Compound; Space group; System; Method; Remark; Result
CeAuGe; No. 186; -; PBEsol+SOC; -; net magnetization 0.3 μ_B/atom
SiGeS₄; No. 164; (1,1) superlattice; HSE06+D3; -; "density ρ 3.312 g/cc; mean distance to the closest neighbouring atom 2.338 Å; unit cell dimension a 3.323 Å; c-axis lattice parameter 12.00 Å; mean bond length at the Si site for 6-fold coordination 2.310 Å; mean bond length at the Ge site for 6-fold coordination 2.367 Å"
TlKCdO₂; No. 107; -; SCAN+rVV10; doubtful: it includes the strain energy of another functional's geometry; E_form -0.9 eV per atom
BaAu2Ga2; P4/nmm; -; OFR2; -; N(E) within ~0.4 eV of EF 0.541 states/eV per atom
ZrCuSiAs-type LaZnAsO; -; -; r²SCAN; -; atomic volume 19 Å³/atom
HoCsSe2; R-3m; -; PET-OMat-S+D3(BJ) (machine-learned potential); -; atomic volume 31 Å³/atom
Mg₂RuCu; No. 123; -; GGA-PBEsol; -; atomic volume 15 Å³/atom
Ca₂Cu₂BiSb; No. 115; (1,1) superlattice; r²SCAN; -; E_form -0.6 eV per atom
TaNbGa; No. 107; -; r²SCAN; doubtful: two programs disagree under PBEsol; extinction coefficient at 589 nm 2.995
MgSnSi₂O₆; -; two-dimensional (2D) nanosheet; MACE-MPA-0+D3(BJ) (machine-learned potential); -; E_form -2.5 eV per atom
ZrTiTe₂; No. 187; (3,3) superlattice; HSE; -; calculated electronic band gap 0.0 eV
Cs₂Cd₂PBi; No. 99; -; DFT-LDA; -; calculated electronic band gap 0.0 eV
LaCuSi; No. 194; -; GGA-PBEsol; -; K0 89 GPa
AgAl; No. 11; -; r2SCAN-L; -; N(E) within ~0.4 eV of EF 0.240 states/eV per atom
LaCuHg₂; No. 63; -; PET-MAD-S 1.6 (machine-learned potential); -; elastic-constant Debye temperature TD 129.5 K
niobium arsenide; No. 109; -; mBEEF; doubtful: it includes the strain energy of another functional's geometry; E_form -0.7 eV per atom